aqueous conversion of [TeCl2(OH)2(H2O)] (distorted square pyramidal, singlet) to [TeCl2(OH)2(H2O)2] (octahedral, singlet), stoichiometry completed with H₂O(l) / PBE0-D3(BJ)/SMD//B3LYP-D4 with no outer waters (remark: not checked against measurements) / standard Gibbs energy change at 25 °C: 25.4 kJ/mol
the aqueous conversion of [Fe(NH2OH)(H2O)5]²⁺ (octahedral, quintet, ligand bound by 1 O on N, protonated at amine N) to [Fe(NH2OH)(H2O)5]²⁺ (octahedral, quintet, ligand bound by 1 O on NH, protonated at coordinated O on N), ligand, in any protonation state: hydroxylamine / PBE0-D3(BJ)/SMD//B3LYP-D4 with no outer waters (remark: not checked against measurements) / standard Gibbs energy change at 25 °C: 20.3 kJ/mol